rock-salt YN (Fm-3m) | r²SCAN | mean linear thermal expansion at 300 K 8.5 ppm/K | mean linear thermal expansion from 300 to 1000 K 9.4 ppm/K | fully quasi harmonic thermal expansion at 300 K 8.8 ppm/K | mean Gruneisen parameter at 300 K 1.81 | thermal pressure at 300 K 4.2 MPa/K | zero point swelling 0.56 % of volume